First-principles data

ωB97M-V/SMD//B3LYP-D4 with no outer waters run on aqueous [FeCl₂(OH)(H₂O)₂]⁻ ion, trigonal bipyramidal, quintet finished: Wiberg bond index (WBI) between Fe and Cl = 0.28, Fe–OH Wiberg bond index = 0.38, WBI for the Fe–O_water bond = 0.12